Formula  Space group  Case  Method  Result
Pt2TiO6  P21212  -  hybrid DFT (HSE06)  lattice thermal conductivity in its best direction at 300 K by the Boltzmann equation in HSE06 10.89 W/(m K)
ZnGeTeO6  P42nm  temperature: 300  hybrid DFT (HSE06)  lattice thermal conductivity in its best direction at 300 K by the Boltzmann equation in HSE06 16.59 W/(m K); mean lattice thermal conductivity with one isotope of each element at 300 K by the Boltzmann equation in HSE06 16.19 W/(m K); share of the heat-carrying phonons' scattering that is by four-phonon collisions at 300 K by the Boltzmann equation in HSE06 5.1 %; free path beyond which half of the heat is carried at 300 K by the Boltzmann equation in HSE06 70.5 nm; lattice thermal conductivity along a at 300 K by the Boltzmann equation in HSE06 15.26 W/(m K); lattice thermal conductivity along b at 300 K by the Boltzmann equation in HSE06 15.26 W/(m K)